Calculated properties

With r2SCAN, we obtain for the (10-12) facet of Li7Hg2 (P-3m1, trigonal) (remark: on (10−12), with the saddle 0.42 eV below the gas) an E_a(H2O(g) dissociative adsorption, r2SCAN) of 0.00 eV.

Calculations on Nb2BeSi (P21/m, monoclinic) with r2SCAN yield an atomic volume of 14 Å³ per atom.

Calculations on Fe4Ni3 (P-1, triclinic) with r2SCAN yield a rigidity modulus of 61 GPa and an elastic modulus of 166 GPa.

Calculations on Ni3IrSi4 (P21/m, monoclinic) with RPBE (remark: on (012)) yield an electrochemical double layer capacitance per unit area at the RPBE level of 15.7 μF/cm² and a RPBE potential of zero charge U_PZC of -0.06 V.

Calculations on the (11-20) facet of Co4GaGe3 (R3, rhombohedral) with r2SCAN yield a carbon adsorption energy calculated with the r²SCAN functional of 2.13 eV, an adsorption energy of CH3 calculated with the r²SCAN functional of 0.54 eV and a difference in adsorption energy (C minus CH3) at the r2SCAN level of 1.59 eV.

With r2SCAN+rVV10, we obtain for the (10-14) facet of HgTl2Te (R-3m, rhombohedral) an ionization potential (IP) of 4.2 eV.

Calculations on CdAl4P4Se (R3m) with r2SCAN+rVV10 yield a formation enthalpy of -0.7 eV atom⁻¹.

Calculations on trirutile Cr2WO6 with HSE06 yield a calculated lowest direct bandgap of 3.08 eV.